DFT-PBE run on ordered Hf0.5Zr0.5O2 [Pmmn], +1.6% [001] uniaxial strain finished: ΔE vs. the undeformed cell = 1.929 meV per atom, uniaxial stress (+ tensile, − compressive) = 3.700 GPa
MACE-MPA-0 (machine-learned potential) run on ordered W0.5Mo0.5 [Cmme], (010)-plane biaxial strain: -1% finished: ΔE vs. the undeformed cell = 5.431 meV per atom, mean in-plane stress (negative in compression) = -5.611 GPa